1. Y3Cu2Ag (space group #123): r2SCAN meta-GGA D(E) averaged from about 0.4 eV below to about 0.4 eV above EF 0.638 states/eV per atom, Hill-averaged shear modulus GH 32.34 GPa, E_VRH 84.63 GPa, elastic stiffness coefficient c11 112.2 GPa, elastic stiffness coefficient c12 52.21 GPa, elastic stiffness coefficient c13 55.05 GPa